Calculations on Ca4 Po3 Te1 (Pm-3m, cubic) (+3.6% biaxial strain in the (001) plane, other dimensions held) with DFT (r2SCAN) (remark: without LO-TO splitting) yield a highest zone-center phonon of 157 cm⁻¹. Calculations on Na2GeMoN4 (I-4) (-1.6% uniaxial strain along [001]) with DFT (r2SCAN) (remark: without LO-TO splitting) yield a highest zone-center phonon of 976 cm⁻¹. Calculations on Cd2 Cu1 In1 S4 (I-42m, tetragonal) with DFT (r2SCAN) (remark: without LO-TO splitting) yield a highest zone-center phonon of 306 cm⁻¹. Calculations on Pt1 Sn1 Te8 Zr2 (P3m1, trigonal) with r²SCAN+D3(BJ) (remark: without LO-TO splitting) yield a highest zone-center phonon of 221 cm⁻¹. With hybrid DFT (HSE06), we obtain for Ag1 Ba1 Bi1 Sr1 (F-43m, cubic) (+1.5% biaxial strain in the (111) plane) (remark: without LO-TO splitting) a highest zone-center phonon of 98 cm⁻¹. With rVV10, we obtain for Bi4 Ge1 Te7 (P-3m1, trigonal) (+1.5% shear strain between [1-100] and [0001]) (remark: without LO-TO splitting) a highest zone-center phonon of 139 cm⁻¹. Calculations on Pt2CuAl (Fm-3m) with PET-MAD-S 1.6 (machine-learned potential) (remark: without LO-TO splitting) yield a highest zone-center phonon of 267 cm⁻¹. With HISS, we obtain for ordered Ba<sub>0.5</sub>Sr<sub>0.5</sub>SeO<sub>3</sub> (R-3, rhombohedral) (remark: without LO-TO splitting) a highest zone-center phonon of 865 cm⁻¹.